crystal; space group; functional; E_form [eV per atom]
CrTiNb10Te16; Pm; r2SCAN; -0.5